{"formula": "rhombohedral Ir3Co4", "sg": "R3m, no. 160", "case": "-2% [1-100] uniaxial strain", "xc": "DFT-PBEsol", "N(E) within ~0.2 eV of EF [states/eV per atom]": 1.178, "spin polarization around the Fermi energy [%]": -26.90, "maximum local spin moment [Bohr magnetons]": 1.761, "strain energy Es [meV/atom]": 7.757, "uniaxial stress (tension positive) [GPa]": -10.12}
{"formula": "Pd6AuCu", "sg": "P4/mmm", "case": "+1.2% uniaxial strain along [001]", "xc": "DFT-PBEsol", "remark": "doubtful", "N(E) within ~0.2 eV of EF [states/eV per atom]": 1.033}
{"formula": "HfCu4Zn", "sg": "F-43m", "xc": "DFT (LDA)", "N(E) within ~0.2 eV of EF [states/eV per atom]": 0.196}
{"formula": "Co7Ni", "sg": "Fm-3m", "xc": "PBEsol+SOC", "N(E) within ~0.2 eV of EF [states/eV per atom]": 1.179, "maximum local spin moment [Bohr magnetons]": 1.641, "magnitude of the largest atomic orbital magnetic moment [Bohr magnetons]": 0.074}
{"formula": "cubic Na2LiNiH6", "sg": "Fm-3m, no. 225", "xc": "DFT-PBEsol", "N(E) within ~0.2 eV of EF [states/eV per atom]": 0.251, "VRH shear modulus G [GPa]": 30.65, "E_Hill [GPa]": 73.30, "stiffness matrix element C11 [GPa]": 82.36, "stiffness matrix element C12 [GPa]": 19.03, "stiffness matrix element C44 [GPa]": 30.00}
{"formula": "trigonal CoNi3Sn2", "sg": "P-3m1, no. 164", "xc": "DFT (r2SCAN)", "N(E) within ~0.2 eV of EF [states/eV per atom]": 0.668}
{"formula": "ZrMoGe4", "sg": "F222", "case": "on the lattice of TiMoGe4", "xc": "DFT-PBEsol", "N(E) within ~0.2 eV of EF [states/eV per atom]": 0.425}
{"formula": "trigonal CoNiAg", "sg": "P3m1, no. 156", "xc": "DFT-PBEsol", "N(E) within ~0.2 eV of EF [states/eV per atom]": 1.218, "average electron speed at the Fermi level [10⁵ m/s]": 2.743, "spin polarization around the Fermi energy [%]": -73.51, "maximum local spin moment [Bohr magnetons]": 1.728}
{"formula": "tetragonal Rh2CoAl3", "sg": "P4/mmm, no. 123", "xc": "OFR2", "N(E) within ~0.2 eV of EF [states/eV per atom]": 0.256, "spin polarization around the Fermi energy [%]": 36.74, "maximum local spin moment [Bohr magnetons]": 0.488}
{"formula": "rhombohedral AuIn2Bi", "sg": "R3m, no. 160", "xc": "mTASK", "N(E) within ~0.2 eV of EF [states/eV per atom]": 0.341, "average electron speed at the Fermi level [10⁵ m/s]": 9.993}
{"formula": "monoclinic MoTiSSe3", "sg": "Pm, no. 6", "case": "at the lattice parameters of HfTiSSe3", "xc": "TM", "N(E) within ~0.2 eV of EF [states/eV per atom]": 0.562, "spin polarization around the Fermi energy [%]": 45.22, "maximum local spin moment [Bohr magnetons]": 1.314}
{"formula": "Fe4CoBi4", "sg": "I4/m", "xc": "DFT (r2SCAN)", "N(E) within ~0.2 eV of EF [states/eV per atom]": 0.482, "spin polarization around the Fermi energy [%]": -2.66, "maximum local spin moment [Bohr magnetons]": 2.867}
{"formula": "Nb4MnCrB4", "sg": "P4/m", "xc": "OFR2", "N(E) within ~0.2 eV of EF [states/eV per atom]": 0.384}
{"formula": "Mn4ZrFe5", "sg": "P4/mmm", "case": "at 6 GPa", "xc": "DFT-PBEsol", "N(E) within ~0.2 eV of EF [states/eV per atom]": 1.250, "spin polarization around the Fermi energy [%]": 46.20, "VRH shear modulus G [GPa]": 83.28, "E_Hill [GPa]": 225.2, "stiffness matrix element C11 [GPa]": 311.2, "stiffness matrix element C12 [GPa]": 230.1}
{"formula": "tetragonal SnTe3", "sg": "P4/nmm, no. 129", "case": "starting from the P4/nmm structure", "xc": "vdW-DF-cx", "N(E) within ~0.2 eV of EF [states/eV per atom]": 0.472}
{"formula": "monoclinic NbAu6Ag", "sg": "C2/m, no. 12", "case": "-2.4% [001] uniaxial strain", "xc": "r²SCAN-L", "N(E) within ~0.2 eV of EF [states/eV per atom]": 0.469}
{"formula": "cubic CmPt2", "sg": "Fd-3m, no. 227", "case": "at a pressure of 6 GPa", "xc": "N12", "N(E) within ~0.2 eV of EF [states/eV per atom]": 0.543, "spin polarization around the Fermi energy [%]": -24.46, "maximum local spin moment [Bohr magnetons]": 6.625}
{"formula": "L10 AuCu", "xc": "hybrid DFT (HSE06)", "remark": "doubtful: it relaxed to a cell whose proportions differ from the given one's by over 8%", "N(E) within ~0.2 eV of EF [states/eV per atom]": 0.188, "average electron speed at the Fermi level [10⁵ m/s]": 13.35}
{"formula": "CuIn6Sb2", "sg": "P-62m", "xc": "SG4", "remark": "doubtful", "N(E) within ~0.2 eV of EF [states/eV per atom]": 0.430}
{"formula": "hexagonal YFe2N6", "sg": "P6/mmm, no. 191", "xc": "DFT-PBEsol", "remark": "doubtful", "N(E) within ~0.2 eV of EF [states/eV per atom]": 0.284}
{"formula": "orthorhombic Co2Pt7", "sg": "Fmmm, no. 69", "xc": "DFT (r2SCAN)", "N(E) within ~0.2 eV of EF [states/eV per atom]": 0.787, "spin polarization around the Fermi energy [%]": -27.22, "VRH shear modulus G [GPa]": 92.25, "E_Hill [GPa]": 245.6, "maximum local spin moment [Bohr magnetons]": 2.307, "Poisson's ratio (Voigt–Reuss–Hill average)": 0.331}
{"formula": "tetragonal La2MnCo3P4", "sg": "P-4m2, no. 115", "xc": "SCAN+rVV10", "N(E) within ~0.2 eV of EF [states/eV per atom]": 0.472}
{"formula": "cubic Pd2CuAl", "sg": "Fm-3m, no. 225", "xc": "BEEF-vdW", "N(E) within ~0.2 eV of EF [states/eV per atom]": 0.423, "average electron speed at the Fermi level [10⁵ m/s]": 7.420}
{"formula": "cubic MoZn7", "sg": "Fm-3m, no. 225", "xc": "MS1", "N(E) within ~0.2 eV of EF [states/eV per atom]": 0.265}
{"formula": "tetragonal FePt4Zn", "sg": "P4/mmm, no. 123", "case": "biaxially strained by -4.5% in the (001) plane", "xc": "DFT (LDA)", "N(E) within ~0.2 eV of EF [states/eV per atom]": 0.682, "spin polarization around the Fermi energy [%]": -0.50, "maximum local spin moment [Bohr magnetons]": 2.673, "MAE (positive for easy axis) [meV/atom]": 0.818, "magnetocrystalline anisotropy constant K (K > 0 for an easy axis) [MJ/m³]": 9.877, "orbital magnetic moment of the most magnetic element [Bohr magnetons]": 0.052}
{"formula": "cubic Ta3Zn", "sg": "Pm-3n, no. 223", "case": "at the lattice parameters of Ta3Au", "xc": "vdW-DF-cx", "remark": "doubtful", "N(E) within ~0.2 eV of EF [states/eV per atom]": 1.375}
{"formula": "ZrCo5", "sg": "F-43m", "case": "-3.6% uniaxial strain along [111], other dimensions held", "xc": "DFT-PBEsol", "N(E) within ~0.2 eV of EF [states/eV per atom]": 1.297, "spin polarization around the Fermi energy [%]": -67.65, "maximum local spin moment [Bohr magnetons]": 1.634, "MAE (positive for easy axis) [meV/atom]": -0.047, "magnetocrystalline anisotropy constant K (K > 0 for an easy axis) [MJ/m³]": -0.644, "orbital magnetic moment of the most magnetic element [Bohr magnetons]": 0.067}
{"formula": "tetragonal Cu5Zn4Sn", "sg": "P4/mmm, no. 123", "xc": "hybrid DFT (HSE06)", "N(E) within ~0.2 eV of EF [states/eV per atom]": 0.223}
{"formula": "rhombohedral RuNiF6", "sg": "R-3, no. 148", "xc": "DFT (r2SCAN)", "N(E) within ~0.2 eV of EF [states/eV per atom]": 0.632, "spin polarization around the Fermi energy [%]": -100, "maximum local spin moment [Bohr magnetons]": 1.758}
{"formula": "Ru2NiGe2", "sg": "I4mm", "xc": "DFT (r2SCAN)", "remark": "doubtful: the average over energy may be far from the value at the Fermi level itself, and can even change the other way", "N(E) within ~0.2 eV of EF [states/eV per atom]": 0.846}
{"formula": "trigonal Zr3TaGa2", "sg": "P-3m1, no. 164", "case": "at the lattice parameters of Zr3TaSn2", "xc": "SG4", "N(E) within ~0.2 eV of EF [states/eV per atom]": 0.912}
{"formula": "Fe3Sn2", "sg": "R-3m", "case": "-1.5% biaxial strain in the (0001) plane", "xc": "DFT (r2SCAN)", "N(E) within ~0.2 eV of EF [states/eV per atom]": 0.481, "spin polarization around the Fermi energy [%]": -18.81, "maximum local spin moment [Bohr magnetons]": 2.410, "measured": "unstrained Fe3Sn2 (rhombohedral, R-3m): ordered moment = 2.02 μB (for Fe, 4.2 K)"}